First-principles data

## gaseous CrO2(NMe2)2, name: bis(dimethylamido)dioxochromium
binary-encounter-Bethe (BEB) theory on Hartree-Fock orbitals with an ωB97M-V threshold results
remark: not checked against measurements; its ionization threshold is unsure
total EI cross section (8 eV): 0.0251 Å²
total EI cross section (10 eV): 0.392 Å²
total EI cross section (12 eV): 0.804 Å²
total EI cross section (15 eV): 1.86 Å²
total EI cross section (20 eV): 5.59 Å²
total EI cross section (30 eV): 12.0 Å²

## gaseous MoCl(NCMe), name: (acetonitrile)chloromolybdenum
binary-encounter-Bethe (BEB) theory on G0W0 levels//ωB97X-D3(BJ) results
remark: not checked against measurements; a ground state's spin is unsure
total EI cross section (8 eV): 0.329 Å²
total EI cross section (10 eV): 1.46 Å²
total EI cross section (12 eV): 3.20 Å²
total EI cross section (15 eV): 5.70 Å²
total EI cross section (20 eV): 9.38 Å²
total EI cross section (30 eV): 14.2 Å²